Calculated properties

Compound & Space group & System & Method & Remark & Result \\
\hline
InScN$_{2}$ & Pmmn & - & PET-OMAD-S (machine-learned potential) & - & Voigt–Reuss–Hill shear modulus 106.3 GPa; E$_{VRH}$ 265.8 GPa; isotropic Poisson ratio (VRH) 0.250; longitudinal sound velocity v$_{l}$ (polycrystalline) 6.963 km s⁻¹; polycrystalline transverse sound velocity 4.020 km s⁻¹; Debye characteristic temperature from elastic data 582.8 K \\
Hf4ZrTi2IrSi8 & Pm & - & DFT (r2SCAN) & - & mean nearest-neighbour (NN) distance of titanium for a coordination number of 7 2.636 Å; mean nearest-neighbour (NN) distance of zirconium for a coordination number of 7 2.747 Å \\
BiCdO$_{2}$Cl & P2$_{1}$/m & ultrathin sheet, 2-layer slab & PBE+D3(BJ) & - & CBM depth below vacuum 4.03 eV \\
Ti$_{2}$Te$_{3}$S & - & ultrathin sheet & hybrid DFT (HSE06) & doubtful & ionisation energy 5.00 eV \\
TaN & - & (11-20) film, about 7 Å thick & DFT-LDA & - & workfunction 4.66 eV \\
(11-20) gamma-MoC surface & P-6m2 & 8.7 Å thick layer & WC & - & DOS within ~0.2 eV of E$_{F}$ 0.452 states/eV per atom \\
(010) W$_{3}$Ta$_{2}$ surface & Fmmm & 6.8 Å thick layer & DFT (PBE) & - & DOS within ~0.2 eV of E$_{F}$ 0.959 states/eV per atom \\
Na2LiN3O6 & Imm2 & - & revPBE & - & calculated E$_{g}$ (direct) 2.328 eV \\
TiTaGe2Si2 & F222 & (110) surface, 8.5 Å film & DFT (PBEsol) & - & workfunction 4.26 eV \\
NbTaLi$_{2}$O$_{6}$ & R-3 & - & MACE-MPA-0 (machine-learned potential) & - & Voigt–Reuss–Hill shear modulus 95.42 GPa; E$_{VRH}$ 233.7 GPa; elastic stiffness coefficient c$_{11}$ 266.2 GPa; elastic stiffness coefficient c$_{12}$ 56.11 GPa; elastic stiffness coefficient c$_{13}$ 94.57 GPa; elastic stiffness coefficient c$_{33}$ 250.2 GPa \\
MgCd4Se5 & R3m & - & PBE+D3(BJ) & - & electron effective mass 0.08 m_e \\
Mg$_{6}$P$_{3}$BrCl$_{2}$ & R32 & - & PET-OMAD-S+D3(BJ) (machine-learned potential) & - & Voigt–Reuss–Hill shear modulus 17.84 GPa; E$_{VRH}$ 48.31 GPa; highest Γ-point phonon frequency of the simulation cell 327.8 cm^-1; ΔE$_{mix}$ vs. P-6m2 Mg$_{2}$PCl and P-6m2 Mg$_{2}$PBr -0.286 meV atom⁻¹; isotropic Poisson ratio (VRH) 0.354 \\
Zr$_{4}$SrBa$_{3}$O$_{12}$ & Im-3m & - & DFT (PBE) & - & enthalpy of formation -3.27 eV per atom \\
(010) Pb$_{2}$O$_{3}$ surface & Cmcm & 5.5 Å thick layer & vdW-DF2 & - & calculated E$_{g}$ (direct) 2.098 eV \\
(100) tetragonal Al$_{3}$Zr surface & - & 4.0 Å thick layer & DFT (PBEsol) & - & DOS within ~0.2 eV of E$_{F}$ 0.684 states/eV per atom \\
(100) Cu$_{2}$SrS$_{2}$ surface & I4/mmm & 11.2 Å thick layer & r2SCAN0 & - & ionisation energy 4.67 eV \\